Computed values

Within HSE06, the aluminum-iron pair (Al_Ga–Fe_Ga) in gallium nitride (GaN) (charge 0, spin 5/2, about C1 symmetry, nucleus: Ga with 4 N at 1.94 to 1.95 Å, 3.18 Å from the atom with the most spin, the lower in isotropic coupling's size of 2 such) (remark: the isotropic part lacks core polarization) is found to have a ⁶⁹Ga isotropic hyperfine coupling of 6.04 MHz and a ⁶⁹Ga anisotropic hyperfine parameter b (A∥ = a + 2b) of 0.99 MHz.